cubic double perovskite barium ferromolybdate, P = 3 GPa / GGA-PBE / unit-cell parameter a 8.075 Å / calculated density 6.591 g/cm3 / mean nearest-neighbour (NN) spacing 2.147 Å / minimum first-shell distance around O 1.953 Å / longest O bond length in the first coordination shell 2.084 Å / volume change -2.062 %; vs measured: Ba2FeMoO6 (Fm-3m) at ambient pressure: a = 8.075 Å (298 K)
ZrTa2W2Cr (space group C2/m) / r²SCAN / mean atomic volume 17.2 Å³/atom
H2NiO2 (space group P-3m1) / B3LYP / net magnetization 0.40 Bohr magnetons per atom
ordered Si2Ge0.5Sn0.5C (space group Pm) / optB88-vdW / mean atomic volume 17.1 Å³/atom